Simulation summary

compound; symmetry; case; method; remark; result; measured
Mn2OTe; No. 166; -; DFT (PBE); doubtful: the average over energy may be far from the value at the Fermi level itself, and can even change the other way; density of states within about 0.2 eV of the Fermi level 0.267 states/eV per atom; -
R8 Ge; No. 148; -; DFT (PBEsol); -; density of states within about 0.2 eV of the Fermi level 0.148 states/eV per atom; -
ReMgSr2S6; No. 87; -; DFT (PBEsol); -; formation energy -1.12 eV/atom; -
HfTeF2; No. 123; biaxially strained by -1% in the (001) plane; PET-MAD-S 1.6 (machine-learned potential); -; volume 23.5 Å³/atom; -
Ti5Ge3; P63/mcm; -3% biaxial strain in the (11-20) plane; MACE-MPA-0 (machine-learned potential); -; "energy relative to the unstrained cell 21.84 meV/atom; mean in-plane stress, positive in tension -7.584 GPa"; -
MoWO4; Pc; -; DFT (PBE); -; formation energy -1.64 eV/atom; -
anatase TiO2; I41/amd; -; DFT (LDA); -; "lattice constant a 3.745 Å; lattice constant c 9.453 Å; density 4.000 g/cm³; mean distance to the nearest neighbour 1.914 Å"; a = 3.785, c = 9.514 Å (anatase), density 3.79 g/cm³ (anatase, single crystal)
AlB2Sb3; No. 187; -; r2SCAN+D4; -; volume 22.9 Å³/atom; -
NiPd; P-3m1; -; DFT (LDA); -; net magnetic moment 0.48 μB/atom; -
BiNbLi2O6; No. 148; -1.5% uniaxial strain parallel to [0001]; DFT (PBEsol); -; volume 11.2 Å³/atom; -
Sn8Cu5Au3; No. 6; +2% uniaxial strain parallel to [001]; PET-OMat-S (machine-learned potential); -; "energy relative to the unstrained cell 2.183 meV/atom; uniaxial stress, positive in tension 1.598 GPa"; -
Ni3Pt; No. 12; -; DFT (PBE); -; net magnetic moment 0.60 μB/atom; Ni0.75Pt0.25 (alloy): saturation moment per atom 0.44 μB